First-principles data

We ran optB86b-vdW on r2SCAN geometries on Ta interstitial migration in MoC (P-6m2) (remark: not checked against measurements) and found that its E_int − E_min, with E_int for the true interstitial and E_min for the lowest-energy form, on a host site is 1.18 eV.